DFT results

Calculations on B-site Si in c-boron nitride (charge 0, spin 1/2, about C3v symmetry, nucleus: B with 4 N at 1.54 to 1.57 Å, 2.61 Å from the atom with the most spin, mean of 6 alike) with hybrid DFT (HSE06) (remark: this charge is never the stable one; the cell is far too small for this state; in a test radical the isotropic part was over 25% off the all-electron value) yield an a_iso(¹¹B) of -0.14 MHz and an A_dip(¹¹B) (A∥ = A_iso + 2A_dip) of 0.60 MHz.